Computed values

With scalar-relativistic r2SCAN, we obtain for an isolated system of one neutral titanium atom and one neutral rhodium atom (lowest-energy electronic state found) a ΔE from the lowest to the next-lowest electronic configuration found at R = 0.3 Å of 0.75 eV, a ΔE from the lowest to the next-lowest electronic configuration found at R = 0.4 Å of 0.25 eV, a ΔE from the lowest to the next-lowest electronic configuration found at R = 0.5 Å of 0.15 eV, a ΔE from the lowest to the next-lowest electronic configuration found at R = 0.6 Å of 0.05 eV, a ΔE from the lowest to the next-lowest electronic configuration found at R = 0.7 Å of 0.89 eV and a ΔE from the lowest to the next-lowest electronic configuration found at R = 0.8 Å of 0.80 eV.

Calculations on a C atom (bonded to 3 H and Si; one of 3 alike) of intact adsorbed SiMe3Cl on fluorinated monoclinic HfO$_2$($\bar{1}$11) with a surface F density of 18.3 × 10¹⁴ cm⁻² (areal coverage of 0.76 per square nanometer) with PBEsol ΔSCF on r2SCAN+rVV10 geometries (remark: not checked against measurements; the surface is metastable, as it has a lower form; a bond of the surface opens) yield a C 1s core-level shift with respect to C bound to 3 H and Si in gaseous trimethylchlorosilane of 0.74 eV.

With r2SCAN+rVV10 on rescaled rev-vdW-DF2 geometries, we obtain for F in place of one Al atom 2.2 Å below the Al/Ir-terminated IrAl(110) surface (remark: the same calculation in rev-vdW-DF2 missed its lab check on pure metals; metastable, as the impurity lies over 1 eV lower away from the site) an incorporation energy of F in place of Al (F supplied by gaseous HF minus ½ H$_2$, displaced atom going to crystalline Al) of 6.07 eV and an E$_{segr}$ from a like site at 4.4 Å depth to this site (negative if exothermic) of -0.12 eV.

With r2SCAN on r2SCAN+rVV10 geometries, we obtain for intact adsorbed NH3 on bare (111)-oriented copper surface (areal coverage of 1.14 per square nanometer) a work function Φ of the adsorbate/substrate system of 3.84 eV.

With r2SCAN on r2SCAN+rVV10 geometries, we obtain for a surface O atom (bonded to 2 H and Al; donating an H bond to Cl, donating an H bond to O; level with the adsorbate-free surface's top heavy atom) beside reacted HfCl4 (split into Cl3Hf (on O) and Cl (with no bond to the surface)) on OH-terminated AlN(0001) with H$_2$O replacing OH on one in four of the top Al atoms (areal coverage of 1.00 per square nanometer) (remark: the slab has an unscreened polarization field; the surface is metastable, as it has a lower form; other products may be lower) a Bader effective charge of oxygen in the ground state of -1.44 e and a final-state Bader charge of O, including the core-hole charge of -0.88 e.

Calculations on CHCHCHCHCO adsorbed on Rh(111) with r2SCAN+rVV10//rev-vdW-DF2 (remark: the same calculation in rev-vdW-DF2 missed its lab check; the slab's lower magnetic state isn't used) yield an energy of formation from CH$_4$(g), H$_2$O(g) and H$_2$(g) of 4.92 eV.

With HSE06 on r2SCAN geometries, we obtain for Ti on Si's site at the C core of the Frank partial of vacancy type in SiC (P63mc) (4H polytype, Burgers vector 1/4[0001], line along ⟨11-20⟩, fault plane (0001), lowest core structure found, one defect per 12.3 Å of line) (remark: not checked against measurements) an equilibrium charge state q at the dislocation core for E$_F$ = E$_{VBM}$ + E$_g$/2 of 0.00 e, a stable q (bulk site, E$_F$ − E$_V$ = E$_g$/2) of 0.00 e, an ε(+2/0) − E$_{VBM}$,bulk at the core of 0.79 eV and a 0/-1 charge-state transition energy in the bulk crystal, away from the dislocation, referenced to the bulk valence band edge of 3.00 eV.

Calculations on a Sb-on-Ga substitution (Sb$_{Ga}$) in IGZO (P2/m) (Ga and Zn ordered in rows, charge +1, spin 1/2, about Cs symmetry, nucleus: In with 6 O at 2.15 to 2.27 Å, 3.78 Å from the atom with the most spin) with hybrid DFT (HSE06) (remark: this charge is never the stable one; the isotropic part lacks core polarization) yield a smallest-magnitude principal value of the ¹¹⁵In hyperfine tensor of 64.5 MHz, an A(¹¹⁵In) principal value (second largest in magnitude) of 64.9 MHz and a ¹¹⁵In hyperfine A-tensor eigenvalue with the largest absolute value of 72.0 MHz.

With transition-state theory on r2SCAN+rVV10, we obtain for the reaction O-H* + MoO2Cl2 → O-MoO2Cl* + HCl at a full inhibitor layer of hexafluoroacetylacetone (enol) (bound by Hhfac + OH* → C5HO2F6* + H2O; 2.7 per nm²), less one molecule per cell, on amorphous Al2O3 with 7.2 OH per nm² (1.11 nm² cell, gas at 10 Pa) (remark: not checked against measurements; one patch of a glass that a learned potential made; the slab has a lower form; with estimated vibrations) a log10 of the site-normalised net rate (s⁻¹) at 250 °C, parallel reactions not considered of -0.7, a log10 of the site-normalised net rate (s⁻¹) at 400 °C, parallel reactions not considered of -1.1 and a log10 of the site-normalised net rate (s⁻¹) at 550 °C, parallel reactions not considered of -1.4.

Calculations on reacted W(CO)6 (split into C5O5W (on Si) and CO (on Si)) on bare Si(100), with buckled dimers (p(2×2)) (coverage 0.85 per nm²) with r2SCAN on r2SCAN+rVV10 geometries (remark: other products may be lower) yield a ΔE$_{vac}$ relative to the adsorbate-free surface of -0.01 eV.

Calculations on the reaction HfCl4 → HfCl3* + Cl* at a full inhibitor layer of butylamine (bound by BuNH2 → C4H10N* + ½ H2; 6.1 per nm²), less one molecule per cell, on bare W(110) (1.48 nm² cell) with optB88-vdW//r2SCAN+rVV10 (remark: not checked against measurements; from a constrained structure, not a true saddle; the inhibitors move aside, over an unknown barrier; the top may be a constrained point on the way into the layer) yield a transition-state energy relative to the separated reactants of 1.59 eV and an inhibitor-induced shift in transition-state energy (inhibited minus uninhibited surface, each at its best site) of 4.04 eV.

Calculations on the gas-phase protolysis MoH2Cp2 + HI → MoHCp2I + H2 with ωB97M-V//ωB97X-D3(BJ) yield a κ$_{Eckart}$ (highest TS, 100 °C) of 1.3, a κ$_{Eckart}$ (highest TS, 200 °C) of 1.2, a κ$_{Eckart}$ (highest TS, 300 °C) of 1.1 and a κ$_{Eckart}$ (highest TS, 400 °C) of 1.1.